Calculated properties

Tantalum incorporated on the hafnium sublattice (TaHf) in m-hafnia (total magnetic moment 1 μB for q = 0 and 2 μB for q = -1) was studied in DD-r²SCAN (remark: such values missed their lab check), where its E$_{rel}$ (q = 0, from the q = -1 geometry) equals 0.90 eV, its dimensionless Huang–Rhys coupling constant S for the defect relaxing in charge state 0 from its charge -1 geometry equals 16, its effective vibrational quantum ħΩ at charge 0 along the generalized coordinate Q between charge states 0 and -1 equals 48 meV, its E$_{rel}$ (q = -1, from the q = 0 geometry) equals 0.83 eV, its dimensionless Huang–Rhys coupling constant S for the defect relaxing in charge state -1 from its charge 0 geometry equals 15 and its effective vibrational quantum ħΩ at charge -1 along the generalized coordinate Q between charge states 0 and -1 equals 46 meV.